Simulation summary

1. ScCu<sub>2</sub>InO<sub>4</sub> [C2/m]: WC effective mass of electrons 0.51 m₀